We ran r2SCAN+rVV10 shifted to the HSE06 gap on orthorhombic Pb2Cu3O2(NO3)2(SeO3)2 (space group Cmc21, No. 36) and found that its refractive index along the a axis at 589 nm is 1.98, its refractive index along the b axis at 589 nm is 1.97 and its real part of the refractive index for E ∥ c at 589 nm is 1.91.